Calculated properties

formula  case  functional  remark  lg of the uptake rate on TiSi2(001) relative to that on SiO2, at 150 °C  lg of the uptake rate on TiSi2(001) relative to that on SiO2, at 250 °C  lg of the uptake rate on TiSi2(001) relative to that on SiO2, at 350 °C
bare C54-TiSi2(001) substrate against an amorphous SiO2 substrate with 4.1 × 10¹⁴ OH/cm²  initial uptake of bis(tert-butylimido)bis(dimethylamido)molybdenum with no inhibitor, precursor partial pressure 10 Pa  transition-state theory on optB88-vdW//r²SCAN+rVV10 (no better than guessing on published processes)  r2SCAN+rVV10 missed its lab check on sticking probabilities; first steps on ideal surfaces, not a film's selectivity; one patch of a glass that a learned potential made; the slab has a lower form; this approach missed its lab check on selectivity; uptake on SiO2 may be too high; uptake on TiSi2(001) may be too high  0.0  0.0  0.0